DFT results

## formation of HfI$_3$ and HI from HfI$_4$ and a free H atom via gas-phase abstraction
ωB97X-D3(BJ) results
Hirshfeld charge on the Hf in the first product: 0.37 e
H-I distance (new bond in the second product): 1.61 Å
H-I Mayer bond order (new bond in the second product): 0.99

## the gas-phase abstraction HfF4 + SiH3 → HfF3 + SiH3F
ωB97X-D3(BJ) results
Hirshfeld charge on the Hf in the first product: 0.85 e
Si-F distance (new bond in the second product): 1.61 Å
Si-F Mayer bond order (new bond in the second product): 1.06
Hirshfeld charge on the Si in the second product: 0.43 e

## formation of Hf(CH$_3$O)$_3$(HCHO) and H$_2$ from Hf(CH$_3$O)$_4$ and a free H atom via gas-phase abstraction
ωB97X-D3(BJ) results
Hirshfeld charge on the Hf in the first product: 0.89 e
H-H distance (new bond in the second product): 0.76 Å
H-H Mayer bond order (new bond in the second product): 1.00